First-principles data

Pnnm CuSe2(010) on Pnma MoO3(100)
functional: r2SCAN+rVV10
shortest distance across: 2.98 Å
interface dipole: -1.36 eV

Au(111) [Fm-3m]/WSe2(0001) [P63/mmc] interface
functional: r2SCAN+rVV10
shortest distance across: 2.96 Å
interface dipole: 0.870 eV

HfB2(0001) [P6/mmm]/AlN(0001)A [P63mc] interface
functional: r2SCAN+rVV10
shortest distance across: 2.06 Å
interface dipole: -0.408 eV

CoSn2(110) [I4/mcm]/MgSb2O6(101) [P42/mnm] interface, fit 2
functional: r2SCAN+rVV10
shortest distance across: 1.87 Å
interface dipole: -0.833 eV

P6222 TaGe2(10-11) on Fm-3m SrO(100)
functional: r2SCAN+rVV10
shortest distance across: 2.06 Å
interface dipole: 3.99 eV

BaMoO3(100) [Pm-3m]/Si(100) [Fd-3m] interface
functional: r2SCAN+rVV10
shortest distance across: 2.44 Å
interface dipole: -2.51 eV

TiN(100) [Fm-3m]/AlSb(110) [F-43m] interface
functional: r2SCAN+rVV10
shortest distance across: 1.98 Å
interface dipole: -1.68 eV

ScRh3(110) [Pm-3m]/ZnS(110) [F-43m] interface
functional: r2SCAN+rVV10
shortest distance across: 2.20 Å
interface dipole: -0.355 eV

Fm-3m Cu(100) on Fm-3m NaF(100)
functional: r2SCAN+rVV10
shortest distance across: 2.62 Å
interface dipole: 1.25 eV

YGe3(021) [Cmcm]/BeS(110) [F-43m] interface
functional: r2SCAN+rVV10
shortest distance across: 2.22 Å
interface dipole: -0.143 eV

TiIr3(100) [Pm-3m]/Zn2SnO4(001) [Imma] [spinel (100)] interface
functional: r2SCAN+rVV10
shortest distance across: 1.87 Å
interface dipole: 0.942 eV

Fm-3m Al(100) on P21/c ZrO2(110), fit 2
functional: r2SCAN+rVV10
shortest distance across: 1.81 Å
interface dipole: 1.68 eV

TbHg(100) [Pm-3m]/ZnSe(100) [F-43m] interface
functional: r2SCAN+rVV10
shortest distance across: 2.72 Å
interface dipole: -2.42 eV

Ru5Si3(100) [Pbam]/AlF3(0001) [R-3c] interface
functional: r2SCAN+rVV10
shortest distance across: 1.70 Å
interface dipole: -2.35 eV

Cu(100) [Fm-3m]/AlN(10-10) [P63mc] interface, fit 2
functional: r2SCAN+rVV10
shortest distance across: 1.99 Å
interface dipole: 0.336 eV

Nb3Si2(110) [P4/mbm]/BaSe(100) [Fm-3m] interface
functional: r2SCAN+rVV10
shortest distance across: 2.57 Å
interface dipole: 2.39 eV